DFT results

non-crystalline Al2O3 with 7.2 surface OH groups per square nanometer, reaction SiMe3Cl → SiMe3* + Cl* (SiMe3Cl = chlorotrimethylsilane), 1.11 nm² supercell by rev-vdW-DF2//r2SCAN+rVV10 (remark: r2SCAN+rVV10 missed its lab check on barriers; one patch of a glass that a learned potential made; the slab has a lower form) -> activation energy Ea referenced to the adsorbed state 1.11 eV, apparent activation energy relative to the separated reactants 0.45 eV
(100) HfF4 surface, reaction Hf* + 4 F* + 2 pyridine(g) → Hf vacancy + HfF4(py)2(g) (py = pyridine) at a top Hf atom (originally bonded to 6 F), 1.52 nm² surface cell by rev-vdW-DF2//r2SCAN+rVV10 (remark: not checked against measurements) -> overall ΔE per removed atom 0.69 eV
YMoC2 (Pnma), r2SCAN-optimized geometry with lattice parameters b < a < c by PBEsol + Boltzmann transport with a constant relaxation time (remark: the same calculation in r2SCAN missed its lab check on Hall coefficients for a constant mean free path; the mean Hall coefficient's sign depends on the scattering that is assumed) -> ordinary Hall effect (OHE) coefficient in a weak a-axis magnetic field at 295 K (negative for electrons) 4.17 ×10⁻¹⁰ m³/C, ordinary RH at 295 K (H ∥ b, low-field limit, negative if electron-like) -3.06 ×10⁻¹⁰ m³/C, ordinary weak-field Hall coefficient at 295 K with the field along the c axis (negative for electron-like carriers) 7.66 ×10⁻¹⁰ m³/C, directionally averaged low-field Hall coefficient R0 at T = 295 K 2.92 ×10⁻¹⁰ m³/C
short-circuited CoSi2(001)/HfO2(001)/CoSi2(001) capacitor with a ferroelectric Pca2_1 film and Si-terminated electrodes, 8-cation-layer film, CaF2-type CoSi2 electrodes strained to the film's lattice, monodomain, sharp interfaces, polarization referenced to the cubic fluorite phase by LDA on r2SCAN+rVV10 geometries (remark: the same calculation in HSE06 missed its lab check; the electrode is strained by up to 5.6%) -> EC − EF at the interface that the polarisation points away from 1.50 eV, electron Schottky barrier height with polarization pointing toward the interface 1.43 eV, Φp (P pointing away from the interface) 2.78 eV, p-type Schottky barrier with polarisation pointing towards the interface 2.84 eV
silicon oxidation by aqueous H2O2 in the cluster approximation (Si-Si bond of SiH2(OH)-SiH2OH), 1 M etchant, +3 explicit H2O, multi-step oxidation by DLPNO-CCSD(T)/CBS//B3LYP-D4 plus ωB97M-V/SMD solvation (remark: this method missed its lab check; the change with temperature is unreliable) -> log10(k_Eyring/s⁻¹) per bond at 80 °C with 1 mol/L etchant -3.2
reaction Ru(C6H6)(chd)* + O* → Ru(C6H6)* + cyclo[CH(O)CH2CH2CHCHCH]* on Ru(0001) precovered with 5.0 O per nm², 1.59 nm² cell, chd: 1,3-cyclohexadiene by harmonic transition-state theory on RPBE//rev-vdW-DF2 (remark: only an estimate, as no saddle converged; may be too fast, as any rise to the separated fragments isn't counted) -> 200 °C forward rate constant per site at unit coverages, log10(k/s⁻¹) -33.6, 300 °C forward rate constant per site at unit coverages, log10(k/s⁻¹) -25.4, 400 °C forward rate constant per site at unit coverages, log10(k/s⁻¹) -19.6
low-density amorphous structure of InGaZnO4 at 5.24 grams per cubic centimetre, O atom (bonded to 1 In and 2 Ga; 3.29 Å from the defect) at an O vacancy (charge +2; the missing O was bonded to 2 Ga and 1 Zn; nearest metals Ga at 2.3 Å, Ga at 2.8 Å, Zn at 3.4 Å and In at 4.0 Å) by HSE06 on r2SCAN geometries (remark: such values missed their lab check; a learned potential made the glass) -> C_Q(¹⁷O) 4.85 MHz
amorphous porous organosilicate (SiCOH) with a 2:3 molar ratio of methyl groups to silicon (Si27C18O45H54 structural model), one NH3 molecule, at the bottleneck in one periodic cell, closest contact 2.25 Å between H of the gas and H of the glass, opening centred 1.75 Å from the nearest atom of the undisturbed structure by r2SCAN+rVV10 (remark: the glass is a bond-switching model; one of the path's saddles is unconfirmed, so the barrier may be too low) -> jump length across the barrier 4.4 Å, greatest start-to-end displacement of an atom of the glass matrix in the activated hop 2.1 Å, saddle-point energy of that single hop relative to its higher-energy endpoint (lower-precision settings) 0.08 eV, Em of that single hop from its lower-energy site (coarser settings) 0.16 eV
transition state 2 of the aqueous-phase Ti(OH)3-OTi(OH)3 + NH3 reaction (Ti–O scission, cluster model of TiO2), 3 further explicit waters, etchant at 1 mol/L, a path on which the metal first binds the new group; at this point: H transfer by B3LYP-D4/C-PCM -> distance between the central Ti and the leaving O 1.919 Å, imaginary frequency magnitude 722 cm-1
CHCOH(ads) on Cu(111) by r2SCAN+rVV10//rev-vdW-DF2 (remark: the same calculation in rev-vdW-DF2 missed its lab check) -> binding energy to the surface (negative if bound) -2.41 eV, formation energy w.r.t. CH4(g) + H2O(g) + H2(g) 3.58 eV
low-cristobalite SiO2(101) with 4.9 single silanol groups per square nanometre, reaction O-SiMe2(NMe2)* + N2H4 → O-SiMe2(NHNH2)* + HNMe2 (co-reactant's ligand exchange; following O-H* + SiMe2(NMe2)2 → O-SiMe2(NMe2)* + HNMe2; the grafted Si is bonded to one O of the surface), 1.63 nm² surface cell by transition-state theory on HSE06-D3(BJ)//r2SCAN+rVV10 (remark: r2SCAN+rVV10 missed its lab check on barriers; a higher saddle may lie on the way) -> log10 of the surface reaction rate constant in s⁻¹, starting from the adsorbed state, at 100 °C -5.9, log10 of the surface reaction rate constant in s⁻¹, starting from the adsorbed state, at 200 °C -2.1, log10 of the surface reaction rate constant in s⁻¹, starting from the adsorbed state, at 300 °C 0.4, log10 of the surface reaction rate constant in s⁻¹, starting from the adsorbed state, at 400 °C 2.2
BaCu2P4 (Fddd), r2SCAN-relaxed structure, a < b < c by r2SCAN -> areal ballistic conductance for transport normal to the (001) plane 0.0738 ×10¹⁵ S/m², areal ballistic conductance for transport normal to the (100) plane 0.0706 ×10¹⁵ S/m², areal ballistic conductance for transport normal to the (010) plane 0.0772 ×10¹⁵ S/m², areal ballistic conductance for transport normal to the (110) plane 0.0762 ×10¹⁵ S/m², areal ballistic conductance for transport normal to the (101) plane 0.0716 ×10¹⁵ S/m², areal ballistic conductance for transport normal to the (011) plane 0.0798 ×10¹⁵ S/m²
gas-phase reaction Zn(NiPr2)2 → Zn(NHiPr)(NiPr2) + propene by transition-state theory on ωB97M(2)//PBE0-D3(BJ) (remark: not checked against measurements) -> lg(k∞/s⁻¹) at T = 200 °C -15.4, lg(k∞/s⁻¹) at T = 300 °C -10.3, lg(k∞/s⁻¹) at T = 400 °C -6.7
thermal ALD of Mo on Mo(110) from Mo(PhMe)2, then O2, then H2, doses: 10 Pa for 2 s then 100 Pa for 10 s then 100 Pa for 10 s, with 5 s purges by a mean-field microkinetic model on optB88-vdW//rev-vdW-DF2 (worse than guessing on published processes) (remark: this model missed its lab check; depends on steps whose barriers are unknown; the model has no sink for the precursor's carbon, so any that stays limits growth; no sign that the precursor is stable; saturation is unsure, as dense layers rebuild the surface) -> upper edge of the ALD window within the scanned range of 50 to 400 °C 400 °C
aqueous-phase reaction of HF, aided by H3O⁺, with the silicon nitride model compound Si(NH2)F2-NHSiH3 to break the Si–N bond, with 3 extra water molecules treated explicitly, 1 mol L⁻¹ preassembled etchant, via an associative pathway by LC-ωPBE-D3(BJ)/SMD//B3LYP-D4 (remark: this method missed its lab check; probably overstates the barrier, as another protonated group would leave first; ωB97M-V's Si-N barriers are far below those from measured etch rates) -> effective activation Gibbs energy at 25 °C (maximum rise above the lowest preceding minimum, reactants and off-path minima included) 53.7 kJ mol⁻¹, log10 of the pseudo-first-order Eyring rate constant per bond in s⁻¹ at 25 °C and 1 mol/L preassociated etchant 3.4
oxygen monovacancy in the near-interface region of HfO2/SiO2 on (001) Si0.75Ge0.25 under Si-matched in-plane strain, 2.2 Å into the amorphous SiO2 from interface 1, the upper (001) face of Si0.75Ge0.25 against SiO2, at a site bonded to 2 Si by TASK (remark: one site in one model; one charge is only metastable; not converged with the cell's size; the same calculation in HSE06 missed its lab check) -> thermodynamic charge transition level ε(+2/+1) referenced to the Si0.75Ge0.25 valence band maximum -1.83 eV, thermodynamic charge transition level ε(+1/0) referenced to the Si0.75Ge0.25 valence band maximum -0.78 eV
NiCl2(10-14), reaction Ni* + 2 Cl* + 2 HNMe2(g) → Ni vacancy + Ni(NMe2)2(g) + 2 HCl(g) at a top Ni atom (originally bonded to 5 Cl), 1.44 nm² cell by ωB97M-V//r2SCAN+rVV10 (remark: r2SCAN+rVV10 missed its lab check on which materials etch; its electronic state is in doubt) -> overall ΔE per removed atom 5.61 eV
S diffusing outward at the Rh(111) surface, 1.8 S nm⁻², initial state: lowest-energy site 2.15–4.3 Å deep, final state: lowest-energy site ≤ 2.15 Å deep by BEEF-vdW on rescaled rev-vdW-DF2 geometries (remark: not checked against measurements; the saddle leads to a state with a displaced host atom) -> overall barrier height excluding zero-point energy 0.72 eV
rearranged fluorinated m-HfO2(-111) with surface F, after 4.6 O/nm² are each replaced by 2 F, reaction O(surface) + F2(g) → 2 F(surface) + 1/2 O2(g), 1.31 nm² surface cell by rev-vdW-DF2//r2SCAN+rVV10 (remark: not checked against measurements; a rebuilt layer, which a real surface needn't reach) -> mean reaction energy between zero coverage and this coverage -4.17 eV
a free-standing (001) film of 6 cation layers cut from antipolar orthorhombic (Pbca) ZrO2, indexed on a 10.1 × 5.3 × 5.1 Å cell, at +3% biaxial strain, bare by one-shot HSE06 on r2SCAN+rVV10 orbitals and geometries (remark: not checked against measurements) -> surface formation energy (mean of both faces, relative to the equally strained crystal) 1.42 J m⁻², total energy referenced to the zero-strain bulk monoclinic phase (space group P21/c) 566.9 meV per cation, energy of the equally strained parent crystal relative to the unstrained bulk monoclinic (P21/c) phase 152.3 meV per cation
gaseous Mo(NMe2)2, name: bis(dimethylamido)molybdenum by ωB97X-D3(BJ) -> Mo Hirshfeld charge 0.39 e, Hirshfeld group charge per coordinated dimethylamide -0.19 e, Hirshfeld Nα − Nβ for the Mo atom 3.75, Hirshfeld spin population per dimethylamido ligand 0.12
gaseous AsH2(NH2), name: aminoarsine by B2GP-PLYP-D3(BJ)//ωB97X-D3(BJ) (remark: not checked against measurements) -> IP_vert 9.92 eV, IE_ad 8.61 eV
YAG (Y3Al5O12), C_Y center by HSE06 (remark: this method missed its lab check on levels) -> 0–0 transition energy for hole capture starting from charge state 0 3.67 eV, reorganisation energy λ for hole capture by a centre of charge 0 2.45 eV, average vibrational quantum for hole capture by a center of charge 0 95 meV, lower limit of the Huang-Rhys parameter for hole capture at q = 0 25.8, crossing-point barrier for nonradiative multiphonon hole capture by the center in charge state 0 0.15 eV, photoluminescence peak energy for radiative recombination of a valence-band hole with the defect in charge state 0 1.22 eV
β-Si3N4(0001) with NH2 and NH coverages of 6.0 and 6.0 nm⁻², etch step (*N)2Si(OH)2 + H2O(g) → (*N)Si(OH)3 + *NH (H2O breaking the Si-N back bond, with a neighbouring group of the surface as the proton's relay; once the site has reacted with 1 H2O; the site also has a dative bond to *NH2), 1.50 nm² surface cell by HSE06-D3(BJ)//r2SCAN+rVV10 (remark: other bonds change too) -> computed bandgap of the thin slab with surface states in the adsorbed-product configuration 4.30 eV
H_ad–Ta_Mo complex, free-standing 2H-phase MoS2 single layer by rev-vdW-DF2 (remark: the same atoms are lower as another defect; not checked against measurements) -> binding energy Eb (positive if bound) for neutral pair from neutral constituents 1.46 eV
gaseous SnCl2(OMe), name: dichloro(methoxo)tin by B2GP-PLYP-D3(BJ)//ωB97X-D3(BJ) (remark: not checked against measurements) -> IP_vert 9.14 eV, IE_ad 8.29 eV, EA (vertical) 2.99 eV, EA_adiab 3.84 eV, anion vertical electron detachment energy (VEDE) 4.42 eV
non-crystalline In-Ga oxide of metal composition In:Ga = 3:1, O atom (bonded to 3 In and 1 Ga; 3.02 Å from the defect) at an O vacancy (charge 0; the missing O was bonded to 3 In and 1 Ga; nearest metals In at 1.9 Å, In at 2.2 Å, In at 2.5 Å, Ga at 3.1 Å and Ga at 3.5 Å) by r2SCAN (remark: such values missed their lab check; a learned potential made the glass; it may ionize in a larger cell; includes a lasting rearrangement of the glass) -> C_Q(¹⁷O) -2.86 MHz, EFG tensor asymmetry 0.75
F-doped amorphous In-Ga-O (one F_O, In:Ga = 1:2), at an O position whose bonds measured 1.81 and 1.86 Å to Ga and 2.06 Å to In before the defect was introduced by r2SCAN (remark: a learned potential made the glass; not checked against measurements; one site in one model; the ion has left its site, so it's more like an interstitial near a neutral vacancy) -> (+/−) thermodynamic transition level below the conduction band edge -0.54 eV
Ga0.75Sc0.25N in the flat-layer P6_3/mmc-type hexagonal structure (planarity imposed), 12.5% of cation sites occupied by B, σ = 0, single SQS configuration, Ga30Sc12B6N48 by PBEsol (remark: not checked against measurements) -> energy relative to the wurtzite phase 223.0 meV per formula unit
Mg adatom on free-standing single-layer hexagonal BN with a four-atom vacancy (one N plus its three nearest neighbours) and 6 O-substituted rim atoms, at its landing site by r2SCAN+rVV10 -> Bader effective charge of Mg, positive for electron loss 0.09 e, Hirshfeld spin moment of Mg 0.00 μB, M_tot 0 μB, d_min(Mg–O) 3.54 Å, d_min(Mg–B) 3.82 Å
silicon (100)-(2×1) surface, dimer dangling bonds each saturated by one H, reaction Si-H* + Zr(NMe2)4 → Si-Zr(NMe2)3* + HNMe2 (ligand exchange on a hydrogen-ended surface), 1.18 nm² surface cell by r2SCAN+rVV10 (remark: not checked against measurements) -> binding energy before reaction (negative if bound) -0.67 eV, reaction energy after desorption of the gaseous product, relative to the separated reactants -0.23 eV, E_rxn with the gaseous product still adsorbed, relative to the separated reactants -0.75 eV, desorption energy of the gas-phase product 0.52 eV
elementary step H2* → 2H* on Ir(111) with a Zn precoverage of 15.5 × 10¹⁴ atoms/cm², surface cell area 1.03 nm² by RPBE//rev-vdW-DF2 (remark: only an estimate, as no saddle converged) -> Ea from the adsorbed reactant 1.74 eV, Ea of the reverse step, with the products adsorbed apart as the reference 0.66 eV, apparent activation barrier, referenced to the gas-phase reactant 1.74 eV